DFT results

TASK predicts that an O vacancy with 2 La in place of 2 Hf beside it near the interface of amorphous HfO2 on monolayer MoS2 (1.1 Å into the a-HfO<sub>2</sub> from interface 1) (remark: one site in one model; shallow levels aren't counted; the defect moves or rebonds away from this site; a nearby site is lower; a lower state of another sort isn't counted; includes a wider rearrangement of the stack) has a charge state of lowest formation energy for E<sub>F</sub> at the MoS<sub>2</sub> monolayer VBM of 1 e and a thermodynamically stable charge state q at E<sub>F</sub> = E<sub>c</sub> of monolayer MoS<sub>2</sub> of 0.00 e.